Calculated properties

Q: What does r2SCAN ΔSCF on r2SCAN+rVV10 geometries give for a surface O atom (bonded to Si, and to Mn of the adsorbate; 0.4 Å below the adsorbate-free surface's top heavy atom) beside the adsorbed product of the step O-Mn(EtCp)* + HCOOH → O-Mn(O2CH)* + EtCpH (earlier: Mn(EtCp)2 binds at O-H and loses EtCp as EtCpH) on α-cristobalite SiO2(101) with 4.9 single silanols per nm² (coverage 0.61 per nm²) (remark: its lab check passed, but had no case like this; the product may have lower forms)?
A: The core-level O 1s binding energy (from the vacuum level of the adsorbate-free surface, calibrated to one measured line) is 536.08 eV, the core-level O 1s binding-energy shift (relative to the substrate's own line) is -1.90 eV, the initial-state part of the O 1s shift (relative to the substrate's own line) is -1.47 eV and the final-state (screening) part of the O 1s shift (relative to the substrate's own line) is -0.43 eV.

Task: estimate the DD-PBE0 on HSE06 geometries result for an Al–La defect pair (AlZr–LaZr) in monoclinic zirconium oxide (P21/c, No. 14) (charge -1, spin 1/2, about C1 symmetry, nucleus: Zr with 7 O at 2.03 to 2.36 Å, 2.15 Å from the atom with the most spin) (remark: this charge is never the stable one; the isotropic part lacks core polarization).
Answer: axial ⁹¹Zr hyperfine coupling b (A∥ = a + 2b) -0.61 MHz

Task: estimate the RPBE//rev-vdW-DF2 result for SiH2CH3 adsorbed on Si-terminated MnP-type RhSi(011) (axes b < a < c) precovered with 4.4 CH2CHCH2 per nm² (1.58 nm² cell) (remark: the same calculation in rev-vdW-DF2 missed its lab check on clean surfaces).
Answer: formation energy (against CH4(g), SiH4(g) and H2(g)) 1.16 eV and change in adsorption energy from the clean surface (positive if weaker) 1.40 eV

Task: estimate the RPBE//r2SCAN+rVV10 result for the reaction La(acnac)* + Hacnac(g) → La(acnac)2* + H* (on O) (acnac = 4-iminopent-2-en-2-olate) at a top La atom (originally bonded to 6 O) on bare hexagonal La2O3(0001) (1.20 nm² cell) (remark: not checked against measurements; crowded by its periodic images).
Answer: reaction energy of the ligand's uptake 0.10 eV

Task: estimate the HSE06 on r2SCAN geometries result for Mn-doped 4H-SiC (P6₃mc, 3.0×10²¹ cm⁻³, 6.25% of Si sites substituted) (r2SCAN cell dimensions of the dopant-free crystal, periodic neutral dopants, k site 4-fold coordinated by C, local point group 3m, spin-orbit effects excluded) (remark: not checked against measurements; another form is close in energy, and other methods may prefer it).
Answer: calculated mean energy of the third-lowest majority-spin impurity band in the gap (above the valence band edge) 2.41 eV, calculated bottom of the third-lowest majority-spin impurity band in the gap (above the valence band edge) 2.36 eV, calculated top of the third-lowest majority-spin impurity band in the gap (above the valence band edge) 2.54 eV, filling of the third-lowest majority-spin impurity band in the gap 0.0 %, share on Mn of the third-lowest majority-spin impurity band in the gap 38 % and share on Mn's neighbors of the third-lowest majority-spin impurity band in the gap 42 %

Task: estimate the HISS + transition-state theory with r2SCAN prefactors result for an O vacancy in amorphous InGaZnO4 (168-atom sample no. 7) (remark: a learned potential made the glass; not checked against measurements; corrected for the glass's own relaxation).
Answer: log10 of the defect's diffusivity in cm²/s (charge +2, at 100 °C) -25.4, log10 of the defect's diffusivity in cm²/s (charge +2, at 200 °C) -20.1 and log10 of the defect's diffusivity in cm²/s (charge +2, at 300 °C) -16.7

Q: What does HSE06 ΔSCF on r2SCAN geometries give for an In atom (neighbours O at 2.13, 2.13, 2.20, 2.30 and 2.40 Å; H at 1.86 Å; nearest metal Ga at 2.93 Å; 1.86 Å from the defect) at an O vacancy with one H 2.8 Å away (charge -1; as H on metal; the missing O was bonded to 3 In; the metals nearest to the vacant site are In at 1.6 Å, In at 1.8 Å, In at 2.3 Å, In at 3.2 Å and Ga at 3.6 Å) in amorphous In-Ga-Zn oxide (In:Ga:Zn = 3:1:1) (remark: not checked against measurements; a learned potential made the glass; it may ionize in a larger cell; metals trap two of the electrons, and in HSE06 such forms are almost never as stable as charge +1; without the cell's charged background, about 0.2 eV higher per unit of positive charge)?
A: The core-level In 3d binding-energy shift (relative to its element's mean in the defect-free film) is 0.08 eV.

Task: estimate the r2SCAN+rVV10 result for Ba,Nb-codoped polar orthorhombic HfO2 (Pca2₁) with 6.25% Ba and 12.5% Nb on the cation sites (zero pressure, single Hf26Nb4Ba2O64 SQS realization, uniform (no nucleation or domain walls) switching via Pbcm with through-plane O displacement past the cations) (remark: not checked against measurements).
Answer: switching barrier 94.7 meV per formula unit, energy of the reversed state relative to the start, with the dopants left in place 1.9 meV per formula unit and spontaneous polarization (half the charge switched along c) 64.1 μC/cm²

Q: What does a mean-field microkinetic model on rev-vdW-DF2 (worse than guessing on published processes) give for thermal ALD cycle Ni(CH2CHCH2)2/purge/O2/purge/NH3/purge for Ni growth on Ni(111) (doses: 10 Pa for 2 s then 100 Pa for 10 s then 100 Pa for 10 s, with 5 s purges) (remark: this model missed its lab check; may miss an oxide, with no Hubbard U; the model has no sink for the precursor's carbon, so any that stays limits growth; saturation is unsure, as dense layers rebuild the surface; by-products leave only because the model's crowding weakens their binding; self-limited growth)?
A: The net Ni growth per cycle (200 °C) is 2.2 atoms/nm².

Task: estimate the hybrid DFT (HSE06) result for interstitial O near the interface of amorphous HfO2 on amorphous In3GaZn2O8 (1.0 Å into the amorphous HfO2 from interface 1, bonded to 2 Hf + 1 O + 1 Zn at charge +2, bonded to 1 Hf + 1 In + 1 Zn at charge -2) (remark: one site in one model; this method missed its lab check).
Answer: effective correlation energy U (charge 0) 0.87 eV and effective correlation energy U (charge -1) -0.76 eV

Task: estimate the hybrid DFT (HSE06) result for Cd on Ga's site next to Fe on Ga's site in wurtzite GaN (P63mc) (in its lowest form at each charge) (remark: the spin is unsure; not checked against measurements).
Answer: relaxation volume (charge +1, Fermi level at the valence band top) 8.5 Å³, relaxation volume (charge +1, Fermi level at the conduction band bottom) 14.6 Å³, slope of the formation energy with tensile biaxial strain in the (001) plane (charge +1, Fermi level at the valence band top) -187 meV/%, slope of the formation energy with tensile strain under uniaxial stress along [100] (charge +1, Fermi level at the valence band top, minimum over orientations) -80 meV/% and slope of the formation energy with tensile strain under uniaxial stress along [100] (charge +1, Fermi level at the valence band top, maximum over orientations) -53 meV/%

Q: What does ωB97M-V//ωB97X-D3(BJ) give for an intermediate of the gas-phase ligand exchange Pt(acac)2 + BCl3 → Pt(acac)Cl + BCl2OC(CH3)(CHC(CH3)(O)) (singlet, with both the old and the new bonds; acac: acetylacetonate) (remark: not checked against measurements)?
A: The enthalpy at 298 K relative to the separated reactants is -36.5 kJ/mol.